Computed values

1. bare θ-TaN(0001), ending in Ta, surface Ta atom (bonded to 3 N, and to Cl and Hf of the adsorbate; level with the adsorbate-free surface's top heavy atom; one of 2 alike) beside reacted HfCl4 (split into Cl2Hf (on Ta) and 2 × Cl (on Ta)), coverage 1.12 per nm²: r2SCAN+rVV10 (remark: the surface is metastable, as it has a lower form; other products may be lower) smallest bonded Ta–N distance 2.20 angstrom, longest Ta–N bond length 2.23 angstrom, r(Ta_surf–Cl_ads) 2.57 angstrom, r(Ta_surf–Hf_ads) 2.77 angstrom